Computed values

[HSE06 (partly with r²SCAN force constants) + T-matrix] 4H-SiC, C-site Zn, 4H structure, hexagonal C lattice site, charge-neutral, spin moment 2 μB (remark: not checked against measurements; leaves out scattering by the defect's spin or reorientation; from a small supercell, whose images affect the defect strongly): resonant frequency of phonon–defect scattering = 3.9 THz
[r²SCAN + T-matrix] zinc-blende BP (space group F-43m), Zr on B's site, charge +1, Zr relaxed off the site (remark: not checked against measurements): resonant frequency of phonon–defect scattering = 4.1 THz
[r²SCAN + T-matrix] diamond-cubic Ge, Te at a substitutional site, charge state +2 (remark: not checked against measurements): resonant frequency of phonon–defect scattering = 4.9 THz
[PBEsol (partly with r²SCAN force constants) + T-matrix] diamond cubic Si (space group Fd-3m), Nb at a substitutional site, q = +1, Nb displaced from the lattice site after relaxation (remark: not checked against measurements; from a small supercell, whose images affect the defect strongly): resonant frequency of phonon–defect scattering = 2.7 THz
[HSE06 (partly with r²SCAN force constants) + T-matrix] alpha-Al2O3 (space group R-3c), Al-site Zr, charge state +1 (remark: not checked against measurements; the defect's scattering is probably a little low; a weak resonance can come from the cell's size): resonant frequency of phonon–defect scattering = 4.3 THz
[PBEsol (partly with r²SCAN force constants) + T-matrix] cubic diamond (C), Ti at an interstitial site, charge state q = 0 (remark: not checked against measurements; from a small supercell, whose images affect the defect strongly): resonant frequency of phonon–defect scattering = 9.6 THz
[HSE06 (partly with r²SCAN force constants) + T-matrix] beta-Si3N4, Si-site Zr, charge state q = 0 (remark: not checked against measurements; this method makes the pure crystal's conductivity far too high): resonant frequency of phonon–defect scattering = 3.8 THz
[PBEsol (partly with r²SCAN force constants) + T-matrix] ZB GaAs, As-site O, uncharged, unpaired electrons: 1, O shifted off its ideal site (remark: not checked against measurements; leaves out scattering by the defect's spin or reorientation; rough, as it relaxed to another structure than r2SCAN's; that move may be an artifact of one k-point): resonant frequency of phonon–defect scattering = 3.2 THz